According to r2SCAN+rVV10, Na3Ce2ThTe6 [C2/m, No. 12] has a ΔEf of -1.48 eV atom⁻¹.
According to r2SCAN+rVV10, C20H24F6N6O2Si [P-1, No. 2] has a ΔEf of -0.56 eV atom⁻¹.
At the DFT-r2SCAN level, ordered Mg0.25Zn0.75Ag [Pmm2, No. 25] shows a ΔEf of -0.04 eV atom⁻¹.
According to r2SCAN+rVV10, C6H18ClN3O7S [P31c, No. 159] has a ΔEf of -0.65 eV atom⁻¹.
According to r2SCAN+U, FeSe2O5 [C2/c, No. 15] has a ΔEf of -1.07 eV atom⁻¹.
According to DFT-r2SCAN, Mn2ZnN [Cmcm, No. 63] has a ΔEf of -0.39 eV atom⁻¹.
At the r2SCAN+rVV10 level, BeC4O4·4H2O [Cmcm] shows a ΔEf of -1.06 eV atom⁻¹.
According to DFT-r2SCAN, CoPd9Au2 [P4/mmm, No. 123] has a ΔEf of -0.04 eV atom⁻¹.